Simulation summary

compound	case	method	remark	shift of the conduction band edge on doping (aligned at the host's cores) [eV]	spectral weight kept by the conduction band edge [%]	share of the conduction band edge on Tl [%]	spin splitting of the conduction band edge (minority minus majority) [eV]
4H-SiC (P63mc) with Tl on 2.78% of the Si sites (1.3×10²¹ cm⁻³)	periodic array of neutral dopants, site beside 4 C (hexagonal), at the undoped r2SCAN lattice, site symmetry 3m, no spin-orbit coupling	r2SCAN	not checked against measurements; another form is close in energy, and other methods may prefer it	0.111	95	1.4	0.014